{"formula": "ordered Mg0.4Zn0.6S0.8Te0.2", "sg": "R3m, no. 160", "xc": "DFT (PBEsol)", "lowest optical phonon at the zone centre (negative if imaginary) [cm⁻¹]": 24.09}
{"formula": "Al3MnTiHf2", "sg": "P6mm, no. 183", "case": "uniaxial strain ε = +2% along [11-20]", "xc": "DFT (PBEsol)", "lowest optical phonon at the zone centre (negative if imaginary) [cm⁻¹]": 109.2}